Calculated properties

[SevenNet-l3i5 (machine-learned potential)] ordered Ta0.5Nb2.5Ir (P-4m2, No. 115) (remark: without LO-TO splitting): highest Γ-point phonon frequency = 271 cm-1
[MACE-MPA-0 (machine-learned potential)] Ni2Pd (P2/m, No. 10) (remark: without LO-TO splitting): highest Γ-point phonon frequency = 250 cm-1
[MACE-MPA-0 (machine-learned potential)] Cu4ReTe3Se (Cm) (remark: without LO-TO splitting): highest Γ-point phonon frequency = 217 cm-1
[DFT-PBEsol] LaRuOsSi2 (I-4m2, No. 119) (remark: without LO-TO splitting): highest Γ-point phonon frequency = 402 cm-1